When AlGa7B16 (P6/mmm) is calculated with PET-OMAD-S (machine-learned potential) (remark: doubtful: the cell and its end members may not have kept one structure), the energy of mixing from AlB2 and GaB2 in the P6/mmm structure is 7.609 meV/atom.